r²SCAN predicts that an O atom (bonded to 1 In, 1 Ga and 1 Zn; 1.62 Å from the defect) at interstitial H (charge -1; as a hydroxyl; nearest metals Ga at 2.3 Å, Zn at 2.6 Å, In at 2.8 Å, In at 2.8 Å and Zn at 2.9 Å) in amorphous InGaZnO4 of low density (5.53 g/cm³) (remark: such values missed their lab check; a learned potential made the glass; it may ionize in a larger cell; metals trap two of the electrons, and in HSE06 such forms are almost never as stable as charge +1; includes a lasting rearrangement of the glass) has a quadrupole coupling C_Q of ¹⁷O of -2.12 MHz and a field-gradient asymmetry η of 0.88.
r²SCAN gives an O atom (bonded to 1 In, 1 Ga and 1 Zn; 3.32 Å from the defect) at an O vacancy holding one H (charge +1; as H on metal; the missing O was bonded to 3 In; nearest metals In at 2.0 Å, In at 2.3 Å, In at 2.5 Å, Zn at 3.6 Å and In at 3.7 Å) in amorphous mixed oxide of indium, gallium and zinc in the atomic proportions 3:1:2 (remark: such values missed their lab check; a learned potential made the glass) a quadrupole coupling C_Q of ¹⁷O of -4.92 MHz and a field-gradient asymmetry η of 0.48.
r²SCAN gives an O atom (bonded to 3 In and 1 Zn; 2.91 Å from the defect) at interstitial H (charge +1; as a hydroxyl; nearest metals Zn at 2.4 Å, Zn at 2.5 Å, Ga at 2.6 Å, In at 2.7 Å and In at 2.8 Å) in amorphous mixed oxide of indium, gallium and zinc in the atomic proportions 4:2:3 (remark: such values missed their lab check; a learned potential made the glass; the sign means little, as η is near 1) a quadrupole coupling C_Q of ¹⁷O of -0.87 MHz and a field-gradient asymmetry η of 0.91.
HSE06 on r²SCAN geometries predicts that an O atom (bonded to 1 In, 1 Ga and 2 Zn; 3.43 Å from the defect) at interstitial H (charge -1; as a hydroxyl; nearest metals In at 2.5 Å, Zn at 2.7 Å, In at 2.8 Å, In at 2.8 Å and In at 3.1 Å) in amorphous mixed oxide of indium, gallium and zinc in the atomic proportions 2:1:3 (remark: such values missed their lab check; a learned potential made the glass; it may ionize in a larger cell; metals trap two of the electrons, and in HSE06 such forms are almost never as stable as charge +1; includes a lasting rearrangement of the glass) has a quadrupole coupling C_Q of ¹⁷O of -2.63 MHz.